Simulation summary

| Compound | Functional | Remark | Result |
|---|---|---|---|
| junction between Cd$_{0.9375}$Zn$_{0.0625}$Se and Mg$_{0.5}$Zn$_{0.5}$Te, (001) orientation, at the in-plane lattice constant of MgSe$_{0.6875}$Te$_{0.3125}$ | HSE06 + SOC | - | electron barrier from the first layer into the second 1.58 eV; hole barrier from the first layer into the second -0.563 eV; computed first layer's gap 1.41 eV; computed second layer's gap 2.42 eV |
| junction between Ge$_{0.625}$Si$_{0.375}$ and Ge$_{0.0625}$Si$_{0.9375}$, (001) orientation, at the in-plane lattice constant of Si$_{0.75}$Ge$_{0.25}$ | HSE06 + SOC | - | electron barrier from the first layer into the second -0.338 eV; hole barrier from the first layer into the second 0.502 eV; computed first layer's gap 0.814 eV; computed second layer's gap 0.978 eV |
| junction between In$_{0.5}$Al$_{0.0625}$Ga$_{0.4375}$As and Al$_{0.625}$Ga$_{0.375}$As$_{0.4375}$Sb$_{0.5625}$, (001) orientation, at the in-plane lattice constant of InP | HSE06 + SOC | - | electron barrier from the first layer into the second 0.994 eV; hole barrier from the first layer into the second -0.249 eV; computed first layer's gap 0.742 eV; computed second layer's gap 1.49 eV |
| junction between In$_{0.625}$Ga$_{0.375}$As$_{0.9375}$P$_{0.0625}$ and Al$_{0.5}$In$_{0.5}$As, (001) orientation, at the in-plane lattice constant of InP | HSE06 + SOC | - | electron barrier from the first layer into the second 0.566 eV; hole barrier from the first layer into the second 0.268 eV; computed first layer's gap 0.595 eV; computed second layer's gap 1.43 eV |
| junction between ZnTe$_{0.75}$Se$_{0.25}$ and MgS, (110) orientation, at the in-plane lattice constant of Zn$_{0.79}$Cd$_{0.21}$Se | HSE06 + SOC | - | electron barrier from the first layer into the second -0.0432 eV; hole barrier from the first layer into the second 2.54 eV; computed first layer's gap 1.83 eV; computed second layer's gap 4.33 eV |
| junction between PbGe$_{0.5}$Zr$_{0.5}$O$_3$ and NaSbO$_3$, (001) orientation, at the in-plane lattice constant of SrTiO$_3$ | a dielectric-dependent hybrid + SOC | this method failed a lab check: barrier for electrons | electron barrier from the first layer into the second -1.49 eV |
| junction between In$_{0.5}$Ga$_{0.5}$As$_{0.9375}$Sb$_{0.0625}$ and Al$_{0.625}$Ga$_{0.375}$As$_{0.5}$Sb$_{0.5}$, (001) orientation, at the in-plane lattice constant of InP | HSE06 + SOC | - | electron barrier from the first layer into the second 1.02 eV; hole barrier from the first layer into the second -0.0241 eV; computed first layer's gap 0.562 eV; computed second layer's gap 1.56 eV |
| In0.375Ga0.625As0.875Sb0.125/In0.25Al0.75As0.5Sb0.5 on In0.25Al0.75As0.5Sb0.5(001) | HSE06 + SOC | - | electron barrier from the first layer into the second 1.05 eV; computed second layer's gap 1.53 eV |
| Si0.0625Ge0.9375/Si0.34375Ge0.65625 on Ge(001) | HSE06 + SOC | - | electron barrier from the first layer into the second -0.183 eV; hole barrier from the first layer into the second 0.160 eV; computed first layer's gap 0.760 eV; computed second layer's gap 0.737 eV |
| PbTiO3/NaTa0.25Sb0.75O3 on SrTiO3(001) | a dielectric-dependent hybrid + SOC | this method failed a lab check: barrier for electrons | electron barrier from the first layer into the second 0.0343 eV |
| junction between InSb$_{0.1875}$As$_{0.8125}$ and AlSb$_{0.625}$As$_{0.375}$, (001) orientation, at the in-plane lattice constant of In$_{0.75}$Al$_{0.25}$As | HSE06 + SOC | - | electron barrier from the first layer into the second 1.09 eV; hole barrier from the first layer into the second 0.284 eV; computed first layer's gap 0.111 eV; computed second layer's gap 1.48 eV |
| junction between Ga$_{0.25}$In$_{0.75}$As and In$_{0.25}$Al$_{0.75}$As$_{0.875}$Sb$_{0.125}$, (001) orientation, at the in-plane lattice constant of AlAs$_{0.25}$Sb$_{0.75}$ | HSE06 + SOC | - | electron barrier from the first layer into the second 0.920 eV; hole barrier from the first layer into the second 0.105 eV; computed first layer's gap 0.319 eV; computed second layer's gap 1.34 eV |
| In0.5Ga0.5As/Al0.5Ga0.5As on Al0.5Ga0.5As(001) | HSE06 + SOC | - | electron barrier from the first layer into the second 0.720 eV; hole barrier from the first layer into the second 0.466 eV; computed first layer's gap 0.769 eV; computed second layer's gap 1.96 eV |
| junction between Ga$_{0.25}$In$_{0.75}$As and In$_{0.3125}$Al$_{0.6875}$As$_{0.5625}$Sb$_{0.4375}$, (001) orientation, at the in-plane lattice constant of In$_{0.375}$Al$_{0.625}$As | HSE06 + SOC | - | electron barrier from the first layer into the second 1.03 eV; hole barrier from the first layer into the second -0.196 eV; computed first layer's gap 0.460 eV; computed second layer's gap 1.29 eV |
| junction between Ga$_{0.6875}$In$_{0.3125}$As and GaAs, (001) orientation, at the in-plane lattice constant of GaAs | HSE06 + SOC | - | electron barrier from the first layer into the second 0.288 eV; hole barrier from the first layer into the second 0.138 eV; computed first layer's gap 0.878 eV; computed second layer's gap 1.30 eV |
| junction between GaSb$_{0.625}$P$_{0.375}$ and Al$_{0.25}$In$_{0.75}$P, (001) orientation, at the in-plane lattice constant of GaAs$_{0.3125}$Sb$_{0.6875}$ | HSE06 + SOC | - | electron barrier from the first layer into the second -0.0107 eV; hole barrier from the first layer into the second 0.787 eV; computed first layer's gap 0.809 eV; computed second layer's gap 1.59 eV |
| junction between CdSe and Cd$_{0.4375}$Hg$_{0.5625}$Se, (001) orientation, at the in-plane lattice constant of GaSb | HSE06 + SOC | - | electron barrier from the first layer into the second -0.670 eV; hole barrier from the first layer into the second -0.318 eV; computed first layer's gap 1.39 eV; computed second layer's gap 0.401 eV |
| junction between Hg$_{0.6875}$Zn$_{0.3125}$S$_{0.0625}$Te$_{0.9375}$ and Mg$_{0.4375}$Hg$_{0.5625}$Te, (001) orientation, at the in-plane lattice constant of CdTe | HSE06 + SOC | - | electron barrier from the first layer into the second 0.467 eV; hole barrier from the first layer into the second 0.358 eV; computed first layer's gap 0.143 eV; computed second layer's gap 0.968 eV |
| junction between GaSb0.75As0.25 and Al0.25In0.75As, (110) orientation, at the in-plane lattice constant of GaSb0.75As0.25 | HSE06 + SOC | - | electron barrier from the first layer into the second -0.387 eV; hole barrier from the first layer into the second 0.640 eV; computed first layer's gap 0.564 eV; computed second layer's gap 0.818 eV |
| junction between In$_{0.125}$Ga$_{0.875}$As$_{0.125}$Sb$_{0.875}$ and Al$_{0.75}$In$_{0.25}$As, (001) orientation, at the in-plane lattice constant of InP | HSE06 + SOC | - | electron barrier from the first layer into the second 0.0742 eV; hole barrier from the first layer into the second 1.16 eV; computed first layer's gap 0.517 eV; computed second layer's gap 1.75 eV |
| junction between Ga$_{0.8125}$Al$_{0.1875}$As and Al$_{0.8125}$In$_{0.1875}$P, (001) orientation, at the in-plane lattice constant of GaAs | HSE06 + SOC | - | electron barrier from the first layer into the second -0.260 eV; hole barrier from the first layer into the second 0.765 eV; computed first layer's gap 1.53 eV; computed second layer's gap 2.04 eV |
| junction between Ge$_{0.5625}$Si$_{0.4375}$ and Ge$_{0.28125}$Si$_{0.71875}$, (001) orientation, at the in-plane lattice constant of Si$_{0.75}$Ge$_{0.25}$ | HSE06 + SOC | - | electron barrier from the first layer into the second -0.127 eV; hole barrier from the first layer into the second 0.289 eV; computed first layer's gap 0.854 eV; computed second layer's gap 1.02 eV |
| GaSb/AlAs0.3125Sb0.6875 on In0.55Ga0.45As(001) | HSE06 + SOC | - | electron barrier from the first layer into the second -0.0225 eV; hole barrier from the first layer into the second 0.704 eV; computed first layer's gap 0.650 eV; computed second layer's gap 1.33 eV |
| junction between Cd0.75Zn0.25Se and Mg0.875Cd0.125Se, (001) orientation, at the in-plane lattice constant of Cd0.75Zn0.25Se | HSE06 + SOC | - | electron barrier from the first layer into the second 0.916 eV; hole barrier from the first layer into the second 0.668 eV; computed first layer's gap 1.54 eV; computed second layer's gap 3.12 eV |